DFT results

Calculations on the reaction RuO2(OH)(μ-O)* + H2 → RuHO2(μ-O)* + H2O on methylated amorphous SiO2 (a model of SiOCH), with 2.8 Si-CH3 and 1.4 OH per nm², carrying the product of C-H* + RuO4 → C-(RuO4·H)* (1.45 nm² cell, gas at 10 Pa) with transition-state theory on ωB97M-V//r²SCAN+rVV10 (remark: not checked against measurements; one patch of a glass that a learned potential made; the slab may have a lower form; with estimated vibrations) yield a lg(k/s⁻¹) for the reaction starting from the adsorbed state, 250 °C of -3.7.